Simulation summary

At the PBEsol level, CsRbCaCl4 in I4mm, no. 107 (biaxially strained by -1.2% in the (001) plane) shows a calculated lowest direct bandgap of 5.145 eV.
At the MACE-MPA-0+D3(BJ) (machine-learned potential) level, Rb2CuAgZn2Se4 in C2/m (-2.4% uniaxial strain along [100]) shows a strain energy per atom of 1.669 meV/atom and a σ_uniaxial (tensile > 0) of -0.838 GPa.